First-principles data

According to ωB97M-V//PBE0-D3(BJ), the gas-phase reaction NbBr2 → NbBr + Br (remark: not checked against measurements) has a bond dissociation enthalpy at 298 K of 412.2 kJ/mol, a Gibbs energy of reaction at 298 K and 1 bar of 377 kJ/mol, a Gibbs energy of reaction at 500 K and 1 bar of 352 kJ/mol and a Gibbs energy of reaction at 700 K and 1 bar of 327 kJ/mol. According to CCSD(T)//PBE0-D3(BJ), the gas-phase reaction Zr(SiMe3)(NMe2)3 → Zr(NMe2)3 + SiMe3 (remark: not checked against measurements) has a bond dissociation enthalpy at 298 K of 269.1 kJ/mol. At the ωB97M(2)//PBE0-D3(BJ) level, the gas-phase reaction IrCl(CO)2 → IrCl(CO) + CO (remark: not checked against measurements; spin-orbit coupling is treated only roughly) shows a bond dissociation enthalpy at 298 K of 268.9 kJ/mol. According to ωB97M(2)//PBE0-D3(BJ), the gas-phase reaction La(vinyl)Cl2 → LaCl2 + vinyl (remark: not checked against measurements) has a bond dissociation enthalpy at 298 K of 339.4 kJ/mol. According to ωB97M(2)//PBE0-D3(BJ), the gas-phase reaction Fe(OAc)2 → Fe(OAc) + OAc (remark: not checked against measurements; the functionals disagree widely; a ground state's spin is unsure) has a bond dissociation enthalpy at 298 K of 476.8 kJ/mol. At the ωB97M-V//PBE0-D3(BJ) level, the gas-phase reaction LaCp2(SH) → LaCp2 + SH (remark: not checked against measurements) shows a bond dissociation enthalpy at 298 K of 405.0 kJ/mol, a Gibbs energy of reaction at 298 K and 1 bar of 369 kJ/mol, a Gibbs energy of reaction at 500 K and 1 bar of 342 kJ/mol and a Gibbs energy of reaction at 700 K and 1 bar of 316 kJ/mol. At the ωB97M-V//PBE0-D3(BJ) level, the gas-phase reaction Hf(NMe2)4(C2H4) → Hf(NMe2)4 + C2H4 (remark: not checked against measurements; a ligand is only loosely held) shows a bond dissociation enthalpy at 298 K of 12.7 kJ/mol, a Gibbs energy of reaction at 298 K and 1 bar of -26 kJ/mol, a Gibbs energy of reaction at 500 K and 1 bar of -55 kJ/mol and a Gibbs energy of reaction at 700 K and 1 bar of -83 kJ/mol. At the ωB97M-V//PBE0-D3(BJ) level, the gas-phase reaction MoCl2(NH2)3 → MoCl(NH2)3 + Cl (remark: a ground state's spin is unsure) shows a bond dissociation enthalpy at 298 K of 317.9 kJ/mol, a Gibbs energy of reaction at 298 K and 1 bar of 271 kJ/mol, a Gibbs energy of reaction at 500 K and 1 bar of 238 kJ/mol and a Gibbs energy of reaction at 700 K and 1 bar of 206 kJ/mol. According to ωB97M(2)//PBE0-D3(BJ), the gas-phase reaction TiMe3 → TiMe2 + Me has a bond dissociation enthalpy at 298 K of 271.3 kJ/mol. According to CCSD(T)//PBE0-D3(BJ), the gas-phase reaction AsH2(SMe) → AsH2 + SMe (remark: not checked against measurements) has a bond dissociation enthalpy at 298 K of 236.3 kJ/mol. According to ωB97M(2)//PBE0-D3(BJ), the gas-phase reaction Ru(CO)4(PMe3) → Ru(CO)4 + PMe3 (remark: this method missed its lab check) has a bond dissociation enthalpy at 298 K of 200.0 kJ/mol. At the CCSD(T)//PBE0-D3(BJ) level, the gas-phase reaction ZrI(OMe)3 → Zr(OMe)3 + I (remark: not checked against measurements) shows a bond dissociation enthalpy at 298 K of 359.6 kJ/mol. At the r2SCAN-D4//PBE0-D3(BJ) level, the gas-phase reaction HfCl2(NMe2)2 → HfCl2(NMe2) + NMe2 (remark: not checked against measurements) shows a bond dissociation enthalpy at 298 K of 374.1 kJ/mol. According to r2SCAN-D4//PBE0-D3(BJ), the gas-phase reaction ZrF4(NMe3) → ZrF4 + NMe3 (remark: not checked against measurements) has a bond dissociation enthalpy at 298 K of 106.2 kJ/mol. According to ωB97M(2)//PBE0-D3(BJ), the gas-phase reaction SbMe2(OH) → SbMe2 + OH (remark: not checked against measurements) has a bond dissociation enthalpy at 298 K of 353.2 kJ/mol. According to r2SCAN-D4//PBE0-D3(BJ), the gas-phase reaction Zr(NMe2)4(AsH3) → Zr(NMe2)4 + AsH3 (remark: not checked against measurements; a ligand is only loosely held) has a bond dissociation enthalpy at 298 K of 11.3 kJ/mol.